[r2SCAN] Al3PAsSb (P3m1), Se substituting for P, 1 in 4: theoretical widest gap near the Fermi level = 0.370 eV, theoretical gap between filled and empty levels = 0.000 eV
[r2SCAN+rVV10] trigonal W3MoSe6Te2 (No. 156), neutral antisite tellurium on the selenium sublattice (Te_Se) (site 3 of 6), supercell of 36 atoms: theoretical widest gap near the Fermi level = 0.421 eV, theoretical gap between filled and empty levels = 0.421 eV
[r2SCAN] cubic Cs2YAgF6 (No. 225): theoretical widest gap near the Fermi level = 3.892 eV, theoretical gap between filled and empty levels = 3.892 eV
[PBE] tetragonal ordered Hf0.25Zr0.75O2 (No. 121), neutral zirconium monovacancy (V_Zr) (site 2 of 2), supercell of 24 atoms: theoretical widest gap near the Fermi level = 3.564 eV, theoretical gap between filled and empty levels = 0.000 eV